Calculated properties

Formula  Space group  System  Functional  Remark  Calculated smallest direct gap [eV]  lab value
monoclinic Y6InGaN8  C2/m  +1.6% uniaxial strain along [010], other dimensions held  LDA  -  0.849  -
rhombohedral MnZrO3  R-3  +0.8% uniaxial strain along [1-100]  PBEsol  -  1.956  -
inverse spinel magnesium gallate  Imma  -  HSE06@PBE  -  4.394  -
monoclinic AlB2N2P  Cm  -1.5% uniaxial strain along [001]  GW (G0W0@PBE)  -  2.894  -
cubic lead zirconium oxide  Pm-3m  at 5 GPa  HSE06  -  3.484  -
rhombohedral Ru4Ge3Si  R3  -2.25% biaxial strain in the (0001) plane  LDA  doubtful: the gap is so narrow that the bands may be crossed or inverted  0.219  -
In2Hf2O7  C2/m  -  PBEsol  -  2.517  -
InYAl2N4  Pmm2  on the lattice of InScAl2N4  PBE  -  0.873  -
WMoSSe3  Cm  +5.4% shear strain between [010] and [100]  GW (G0W0@PBEsol)  doubtful: the k-points may have missed a band edge, or a crossing of bands  1.619  -
rutile titania  P42/mnm  -  revPBE  -  1.944  smallest direct gap 3.2 eV (rutile)
monoclinic SnGeSSe  Pm  +2.25% shear strain between [010] and [100]  HSE06@PBE  -  1.328  -
tetragonal HZO  P-4m2  -1.5% biaxial strain in the (001) plane, other dimensions held  HSE06@PBE  -  6.457  -
tetragonal Na2PdI6  I4/mmm  -  HSE06  -  1.123  -
tetragonal BaSr2Sn3O9  P4/mmm  -  PBE  -  1.750  -
tetragonal Sn2ScTaO6  P4/mmm  -  mBJ  -  2.455  -
Ge3Hf3N8  Pm  -  r2SCAN  -  2.145  -